Calculated properties

According to r2SCAN, Ca on Ga's site next to Mn on Ga's site in wurtzite GaN in P63mc (net spin 3 μB at charge 0 and 4 μB at charge -1) (remark: such energies were too low in their lab check) has a vertical emission energy for radiative electron capture at charge state 0 of 0.48 eV, a vertical excitation energy from the defect level to the CBM, initial charge state -1 of 1.65 eV, a vertical emission energy for radiative capture of a hole by the defect in charge state -1 of 0.72 eV and a Franck-Condon photoionization energy for hole release from charge 0 of 1.89 eV.